Computed values

With r2SCAN, we obtain for the (11-1) surface of RuSi4P4 (P1) a surface energy per unit area of 1.37 J m-2.
With r2SCAN, we obtain for orthorhombic TiSe₅ (Cmcm) a G of 13 GPa and an elastic modulus of 33 GPa.